DFT results

Sc diffusion along the Σ11 (113)[1-10] symmetric tilt grain boundary in fcc Rh by r²SCAN (remark: this method missed its lab check) → ΔE for moving the solute from its most stable bulk Rh site to the segregation site (negative = downhill) -0.24 eV